DFT results

ordered In$_{0.125}$Al$_{0.875}$N (Cm, monoclinic), As$_{i}$, chemically ordered alloy
functional: DD-RSH-CAM
distance from the As atom to its nearest neighbour, N (charge +3): 1.85 Å
distance from the As atom to its nearest neighbour, N (charge +1): 1.72 Å
distance from the As atom to its nearest neighbour, N (charge 0): 1.78 Å
distance from the As atom to its nearest neighbour, N (charge -1): 1.85 Å

beta-Si$_{3}$N$_{4}$, As$_{Si}$
functional: r2SCAN meta-GGA
distance from the As atom to its nearest neighbour, N (charge -1): 1.86 Å
displacement of the As atom from the lattice site (charge -1): 1.51 Å
distance from the As atom to its nearest neighbour, N (charge -3): 1.93 Å
displacement of the As atom from the lattice site (charge -3): 1.86 Å